DFT results

short-circuited CoSi$_{2}$(001)/Hf$_{0.5}$Zr$_{0.5}$O$_{2}$(001)/CoSi$_{2}$(001) capacitor with a ferroelectric Pca2_1 film and Si-terminated electrodes, 8 cation planes thick, ordered alloy, fluorite-type CoSi2 strained to fit the film, abrupt single-domain model, polarization counted from cubic fluorite, with 1/2 O removed for each outermost cation at its top interface by RPBE on r2SCAN+rVV10 geometries (remark: not checked against measurements; the electrode is strained by up to 5.1%; such voltages were far off in lab checks, mostly with the wrong sign) -> built-in potential V$_{bi}$ (n-type Schottky barrier at the top electrode minus that at the bottom, at D = 0) -0.01 V